CrMoPt$_{2}$Ni$_{12}$ in Cmmm, No. 65, [001], [010] shear strain component = +4.5%
functional: optB88-vdW
D(E) averaged from about 0.4 eV below to about 0.4 eV above E$_{F}$: 1.392 states/eV per atom
spin polarization near the Fermi level: 13.98 %
highest spin magnetic moment among all atomic sites: 1.627 μB

LaCo2GeSb in P4/nmm
functional: PET-OMat-S (machine-learned potential)
remark: without LO-TO splitting
highest-frequency Γ mode without LO–TO splitting: 245 cm⁻¹

Cd6S2Se3Te in Pm, -1.6% uniaxial strain along [001]
functional: DFT (r2SCAN)
hole effective mass (harmonic mean over directions): 0.306 mₑ
E(ε) − E(0): 1.507 meV/atom
uniaxial stress (tension positive): -0.927 GPa

ScH3 in R-3c, at 10 GPa
functional: DFT (r2SCAN)
crystal density: 2.292 g/cm^3
average nearest-neighbor distance: 1.893 Å
average of the 6 shortest interatomic distances from the Sc site: 1.893 Å